## BaO$_6$SrZr$_2$ (I$\bar{4}$2m)
LDA results
average electron effective mass: 0.69 m0

## BBe$_2$F$_2$KO$_3$ (R32), uniaxially strained by +0.8% along [11$\bar{2}$0]
PBEsol results
average electron effective mass: 0.58 m0